Computed values

compound	symmetry	case	method	remark	ΔV/V0 at a compressive strain of 28% [%]	ΔV/V0 at a compressive strain of 29% [%]	ΔV/V0 at a compressive strain of 29.5% [%]	ΔV/V0 at a compressive strain of 30% [%]
aluminium nitride (AlN)	P6_3mc	B4 structure, compression ∥ [2-1-10], uniaxial stress state	r²SCAN	past the first instability in r2SCAN	-21.6	-21.7	-21.3	-20.4